Simulation summary

With HSE06 hybrid DFT, we obtain for NbW3 (space group Immm) (6 GPa) a minimum optical phonon frequency ω_min at the Γ point (imaginary modes negative) of 163.3 cm^-1.